compound, case, theory, average bond length l_av of Mo [angstrom]
wurtzite GaN with Mg on 6.25% of the cation sites and Mo on 2.08% of the cation sites, "stress-free, one quasi-random Ga44Mg3MoN48 cell", r2SCAN+rVV10, 1.871